Simulation summary

formula, space group, system, method, result
Sr₂AlTaO₆ (strontium aluminum tantalate), "P4/mmm, #123", "ordering with P4/mmm symmetry, 67% of pairs unlike", HSE06+BSE, reflectance R at λ = 589 nm 12.34 %; n(589 nm) 2.083
VCo6Ge6, P6/mmm, on the lattice of HfCo6Ge6, r2SCAN+rVV10, total magnetic moment per atom 0.65 μ_B/atom